Computed values

B3LYP-D4/C-PCM with no outer waters predicts that the aqueous [LaCl(OH)(H2O)7]⁺ ion (capped square antiprismatic, singlet) has a La-Cl distance of 3.019 Å, a La–O(hydroxide) bond distance of 2.460 Å, a minimum La–O(H2O) bond distance of 2.645 Å and a greatest lanthanum–oxygen bond length to an aqua ligand of 2.832 Å.